Simulation summary

Calculations on Na5CaH7 (space group Cmcm) with r²SCAN yield a Na–H nearest-neighbor distance of 2.22 Å and a Ca–H nearest-neighbor distance of 2.24 Å. With r²SCAN, we obtain for Au<sub>3</sub>Pd<sub>9</sub>La (space group C2/m) a λ<sub>dip</sub> (reflectance) of 420 nm and a reflectance R(λ<sub>dip</sub>) of 51 %. Calculations on Co<sub>2</sub>NiF<sub>6</sub> (space group P4<sub>2</sub>/mnm) with r2SCAN+U yield a ⟨q<sub>Bader</sub>⟩(Ni) of 1.51 e, a ⟨q<sub>Bader</sub>⟩(Co) of 1.56 e and a ⟨q<sub>Bader</sub>⟩(F) of -0.77 e. With r2SCAN+rVV10 shifted to the HSE06 gap, we obtain for CsSiTe<sub>3</sub> (space group Cc) a real part of the refractive index at 589 nm with the electric field 3° off the a axis of 2.84, a refractive index along the b axis at 589 nm of 3.29 and an index of refraction at 589 nm almost perpendicular to the ab-plane of 4.09. Calculations on LaSr<sub>2</sub>Se<sub>3</sub> (space group P-3m1) with r2SCAN+rVV10 yield a volume-normalized absorption cross section of a small nanosphere in water (400–700 nm) of 6.4 μm²/μm³ and a volume-normalized absorption cross section of a small nanosphere in water (700–1350 nm) of 19 μm²/μm³. Calculations on EuI2 (space group Pnma) with HSE06 yield a theoretical band gap of 3.26 eV. With r2SCAN+rVV10, we obtain for BaSrMgSbAs (space group Cmc21) a Bader volume averaged over Ba sites of 29.9 Å³, a Bader volume averaged over Sr sites of 22.9 Å³, a Bader volume averaged over Mg sites of 8.2 Å³, a Bader volume averaged over Sb sites of 52.6 Å³ and a Bader volume averaged over As sites of 52.3 Å³. Calculations on LaMg2Ag2 (space group I4/mmm) with r²SCAN yield a Bader volume averaged over La sites of 25.5 Å³, a Bader volume averaged over Mg sites of 9.1 Å³ and a Bader volume averaged over Ag sites of 37.9 Å³. With r2SCAN+SOC, we obtain for CsKTeO3 (space group P-3m1) an energy separation of the spin-split valence bands of 0.00 meV, a valence-band spin-splitting constant of 0.00 eV Å, a conduction-band spin splitting Δ<sub>c</sub> of 0.00 meV and a CB spin-splitting coefficient α of 0.00 eV Å. With r²SCAN, we obtain for InTi<sub>4</sub>Zr (space group Cmmm) a Bader volume averaged over Zr sites of 19.8 Å³, a Bader volume averaged over Ti sites of 16.5 Å³ and a Bader volume averaged over In sites of 27.8 Å³. With r²SCAN, we obtain for Fe<sub>7</sub>W<sub>6</sub> (space group R-3m) an incompressibility of 219 GPa. Calculations on ZnAu<sub>6</sub>Zr<sub>2</sub> (space group C2/m) with r²SCAN yield an absorptive part of the interband relative permittivity at 3 eV of 15 and an absorptive part of the interband relative permittivity at 5 eV of 11. With r²SCAN, we obtain for SnAlPd<sub>2</sub> (space group P4/mmm) a PDOS(E<sub>F</sub>) of palladium 4d orbitals per eV per atom of Pd of 0.12, a PDOS(E<sub>F</sub>) of aluminum 3p orbitals per eV per atom of Al of 0.18, a PDOS(E<sub>F</sub>) of tin 5s orbitals per eV per atom of Sn of 0.12 and a PDOS(E<sub>F</sub>) of tin 5p orbitals per eV per atom of Sn of 0.30. Calculations on Pa<sub>3</sub>Sr<sub>5</sub>O<sub>12</sub> (space group P-62m) with r²SCAN yield a fractional change in magnetic moment per fractional change in volume of 0.20 and a K of 94.5 GPa. Calculations on Hf<sub>5</sub>Mg (space group P-62m) with r²SCAN yield a Bader volume averaged over Mg sites of 6.3 Å³ and a Bader volume averaged over Hf sites of 25.2 Å³. With r2SCAN shifted to the HSE06 gap, we obtain for NaCs<sub>2</sub>C<sub>6</sub>N<sub>9</sub> (space group P6<sub>3</sub>/m) an ordinary refractive index at 589 nm of 1.53 and a n (E ∥ c, λ = 589 nm) of 2.04.